gas-phase dissociative ionization e⁻ + RhCp(NH3) → RhCp + NH3⁺ + 2 e⁻
functional: ωB97M-V//ωB97X-D3(BJ)
remark: not checked against measurements
0 K thermochemical limit for the reaction: 11.11 eV